Calculated properties

Task: estimate the rev-vdW-DF2 result for SiF2 adsorbate on the silicon-terminated (112) face of tetragonal-phase MoSi2.
Answer: d_min(Si_ads-Si_surf) 2.29 angstrom, minimum adsorbate–surface Si–Mo distance 2.50 angstrom and F–Si bond length in the adsorbate 1.61 angstrom

Task: estimate the rev-vdW-DF2 result for cyclo[CH(SiCl2)CHCHCHCH] adsorbed on Si-terminated ZrSi2(021) (axes c < a < b).
Answer: d_min(Si_ads-Si_surf) 2.30 angstrom, minimum adsorbate–surface Cl–Zr distance 2.92 angstrom, minimum adsorbate–surface C–Si distance 1.99 angstrom, minimum adsorbate–surface C–Zr distance 2.86 angstrom, longest Cl–Si bond in the adsorbed species 2.14 angstrom and Si–C bond length in the adsorbate 1.92 angstrom

Task: estimate the rev-vdW-DF2 result for SiCl2 adsorbed on Si-terminated NiSi2(111).
Answer: d_min(Si_ads-Si_surf) 2.44 angstrom and longest Cl–Si bond in the adsorbed species 2.10 angstrom

Task: estimate the rev-vdW-DF2 result for SiH adsorbed on Si/Ti-terminated C54-TiSi2(131) (axes a < b < c).
Answer: d_min(Si_ads-Si_surf) 2.41 angstrom, minimum adsorbate–surface Si–Ti distance 2.75 angstrom, minimum adsorbate–surface H–Ti distance 2.01 angstrom and Si–H bond length in the adsorbate 1.63 angstrom

Task: estimate the rev-vdW-DF2 result for SiHCl2 adsorbed on Si-terminated CoSi2(111) precovered with 5.4 SiCl per nm² (1.12 nm² cell).
Answer: d_min(Si_ads-Si_surf) 2.37 angstrom, Cl–Si bond length in the adsorbate 2.08 angstrom and Si–H bond length in the adsorbate 1.49 angstrom

Q: What does rev-vdW-DF2 give for SiClCH3 adsorbed on the Si-terminated TaSi2(10-12) surface?
A: The d_min(Si_ads-Si_surf) is 2.38 angstrom, the minimum adsorbate–surface Si–Ta distance is 2.60 angstrom, the C–H bond length in the adsorbate is 1.10 angstrom, the C–Si bond length in the adsorbate is 1.88 angstrom and the Si–Cl bond length in the adsorbate is 2.11 angstrom.

Q: What does rev-vdW-DF2 give for cyclo[C(CH2CH3)(Si)CHCHCHCH] adsorbed on Ni/Si-terminated NiSi(111)?
A: The d_min(Si_ads-Si_surf) is 2.38 angstrom, the minimum adsorbate–surface Si–Ni distance is 2.48 angstrom, the minimum adsorbate–surface C–Si distance is 1.93 angstrom, the max. C-C bond length (adsorbate) is 1.57 angstrom and the C–Si bond length in the adsorbate is 2.03 angstrom.

Task: estimate the rev-vdW-DF2 result for SiClF adsorbate on the silicon-terminated (112) face of tetragonal-phase WSi2.
Answer: d_min(Si_ads-Si_surf) 2.28 angstrom, minimum adsorbate–surface Si–W distance 2.52 angstrom, F–Si bond length in the adsorbate 1.62 angstrom and Si–Cl bond length in the adsorbate 2.08 angstrom

Task: estimate the rev-vdW-DF2 result for SiCl on Rh(111) with 15.9 preadsorbed Si atoms per nm² (simulation cell of 1.01 nm² in the surface plane).
Answer: d_min(Si_ads-Si_surf) 2.34 angstrom and Si–Cl bond length in the adsorbate 2.07 angstrom

Q: What does rev-vdW-DF2 give for SiH2F adsorbed on the Si-terminated NbSi2(10-12) surface?
A: The d_min(Si_ads-Si_surf) is 2.33 angstrom, the minimum adsorbate–surface Si–Nb distance is 2.80 angstrom, the minimum adsorbate–surface H–Nb distance is 2.00 angstrom, the F–Si bond length in the adsorbate is 1.62 angstrom and the longest Si–H bond in the adsorbed species is 1.59 angstrom.

Task: estimate the rev-vdW-DF2 result for SiClF adsorbed on Si-terminated PtSi(011) (axes b < a < c).
Answer: d_min(Si_ads-Si_surf) 2.45 angstrom, minimum adsorbate–surface Si–Pt distance 2.45 angstrom, F–Si bond length in the adsorbate 1.62 angstrom and Si–Cl bond length in the adsorbate 2.08 angstrom